Task: estimate the rev-vdW-DF2 result for *CH<sub>3</sub>C(CH)CHC(CH<sub>2</sub>)CH<sub>3</sub> + *O → *CH<sub>3</sub>C(C)CHC(CH<sub>2</sub>)CH<sub>3</sub> + *OH on Ru(0001).
Answer: TS C···H distance (bond cleavage) 1.49 Å, length of the forming H-O bond in the transition state 1.29 Å, transition-state imaginary-mode wavenumber with immobile slab atoms, sign dropped 1590 cm⁻¹, q<sub>Bader</sub>(ads) at the TS -1.41 e and ZPE difference between transition state and initial state -0.12 eV

Task: estimate the rev-vdW-DF2 result for the reaction Mo(C6H6)2* + O* → Mo(cyclo[CCHCHCHCHCH])(C6H6)* + OH* on Mo(110).
Answer: TS C···H distance (bond cleavage) 1.52 Å, length of the forming H-O bond in the transition state 1.19 Å, transition-state imaginary-mode wavenumber with immobile slab atoms, sign dropped 1266 cm⁻¹, q<sub>Bader</sub>(ads) at the TS -1.51 e and ZPE difference between transition state and initial state -0.11 eV

Task: estimate the rev-vdW-DF2 result for the bond scission of adsorbed CHCCHC that gives CCHCC* and H* on iridium (211).
Answer: TS C···H distance (bond cleavage) 1.50 Å, transition-state imaginary-mode wavenumber with immobile slab atoms, sign dropped 922 cm⁻¹, q<sub>Bader</sub>(ads) at the TS -0.74 e and ZPE difference between transition state and initial state -0.15 eV

Task: estimate the rev-vdW-DF2 result for the reaction Rh(acac)* → Rh(CH3C(O)CHC(CH2)O)* + H* on Rh(211) (acac: acetylacetonate).
Answer: TS C···H distance (bond cleavage) 1.44 Å, transition-state imaginary-mode wavenumber with immobile slab atoms, sign dropped 833 cm⁻¹, q<sub>Bader</sub>(ads) at the TS -0.46 e and ZPE difference between transition state and initial state -0.16 eV